Calculated properties

hybrid DFT (HSE06) predicts that a defect pair of a hydrogen interstitial and a hydrogen interstitial in baddeleyite-type HfO2 (net spin 0 μB at charge +2 and 1 μB at charge +1) (remark: one charge is never the lowest (negative U); the pair isn't bound at some charges; such values missed their lab check) has a relaxation energy (charge +2, from the geometry of charge +1) of 0.97 eV, a Huang Rhys factor (charge +2, from the geometry of charge +1) of 24, an effective phonon energy (charge +2, along the +2/+1 configuration coordinate) of 34 meV and an effective phonon energy (charge +1, along the +2/+1 configuration coordinate) of 29 meV.